DFT results

Calculations on N2SiZn (I-42d) (temperature: 300, carriers: electrons, doping: 19) with derived from HSE06 and from r²SCAN's bands with HSE06's correction to the gap (with spin-orbit coupling) yield a computed band gap with SOC of 4.59 eV.
Calculations on BiSI (Pmmn) with derived from a calculation of effective masses (r²SCAN on HSE06+D3's structure, without spin-orbit coupling) yield an avg. in-plane mh* from r2SCAN of 0.40 m_e.
With Boltzmann equation in PBEsol, we obtain for CeLa2O5 (R-3m) (temperature: 300) an orientation-averaged κ_lat at T = 300 K from PBEsol of 4.37 W m-1 K-1.
Calculations on Mg3Te4Zn (I-42m) with r²SCAN+rVV10 yield a magnetization M of 0.0 Bohr magnetons per atom.
Calculations on NNb2Se2 (P-3m1) with r²SCAN+D4 yield a density ρ of 6.80 g/cm^3, a decomposition energy ΔEd (compound minus competing phases) of 89 meV per atom and a D(EF) of 0.42 per eV per atom.
With a learned potential, harmonic, on a structure that the potential relaxed and DFT didn't, we obtain for AlBe2La (Cmmm) a lowest Γ-point optical phonon frequency from a machine-learned potential (negative if imaginary) of 86 cm-1, an ω_max(Γ) (MLIP, no LO-TO splitting) of 721 cm-1, a phonon ω_min over cell-doubling q (ML potential, < 0 if imaginary) of -44 cm-1, a largest imaginary phonon frequency from a machine-learning potential (given as negative, 0 if none) of -44 cm-1 and a phonon ω_max (MLIP) of 727 cm-1.
Calculations on Lu3MnPd8Sn4 (Pm-3m) with a learned potential, quasi-harmonic to first order, on a structure that the potential relaxed and DFT didn't yield an αc (300 K, MLIP) of 16.2 ×10⁻⁶ K⁻¹.
With HSE06, we obtain for O4ReTl (I4_1/amd) a computed minimum direct band gap of 4.31 eV.
With r²SCAN, we obtain for BNaPt (P-6m2) a magnetization M of 0.0 Bohr magnetons per atom.
With r²SCAN, we obtain for Heusler Au2InZr (Fm-3m) a flat-surface solar absorptance of 42 %, a LSPR quality factor −ε′/ε″ (λ = 633 nm) of 0.05, a R at 633 nm of 59 % and a visible light transmittance of a film 10 nm thick of 20 %.
Calculations on CaN2Ta (P6_3/mmc) with r²SCAN yield a smallest unscreened plasma frequency for any polarisation direction of 3.91 eV, a maximum plasma frequency over all directions of 5.67 eV, a root-mean-square Fermi speed ⟨v_F²⟩^(1/2) of 6.18 10⁵ m/s, a resistivity × mean free path (ρλ) of 11.8 10⁻¹⁶ Ω m², a (ρλ)_min (best transport axis) of 9.7 10⁻¹⁶ Ω m² and a resistivity–mean free path product along the least favorable axis of 20.7 10⁻¹⁶ Ω m².
Calculations on AgIP8 (P2_1/m) with r²SCAN (remark: or more) yield a highest hole effective mass in any crystal direction of 50 m_e.
Calculations on AsCV3 (Cmcm) (compare: mixture) with PBEsol against the same mixture yield a PBEsol energy relative to the mixture of competing phases of -18 meV per atom.
Calculations on GeLaNi (I4_1md) with r²SCAN yield an E_form of -0.8 eV atom⁻¹.
Calculations on Cl8Li3NaZn2 (R-3m) with r²SCAN+rVV10 yield a magnetization M of 0.0 Bohr magnetons per atom.
With r²SCAN, we obtain for Ag3VO4 (Pmn21) a density ρ of 6.20 g/cm^3, a decomposition energy ΔEd (compound minus competing phases) of 21 meV per atom and a cohesive energy of 4.32 eV atom⁻¹.